1. Cu4Ni2Y, slab cut parallel to the (101) plane, ~8 Å thick, indexed on the ordered crystal's axes, outermost Cu replaced by Pd: HSE03 work function φ 4.63 eV